According to GGA-PBEsol, weberite Na2NiGaF7 (remark: not the ground state) has a maximum phonon frequency at Γ (simulation cell) of 571.7 cm^-1 and a maximum local spin moment of 1.638 μB.
According to PBE+D3, monoclinic Ag2P2Te5S (C2) has a maximum phonon frequency at Γ (simulation cell) of 442.8 cm^-1.
At the GGA-PBE level, monoclinic ordered Si0.5Ge2.5N4 (Pm) shows a maximum phonon frequency at Γ (simulation cell) of 912.6 cm^-1 and an energy of mixing ΔE_mix (reference states: Si3N4 and Ge3N4, both in space group P63/m) of 10.69 meV per atom.
At the PET-OMat-S (machine-learned potential) level, Pb2SnGeCl8 (Pm) shows a maximum phonon frequency at Γ (simulation cell) of 269.6 cm^-1.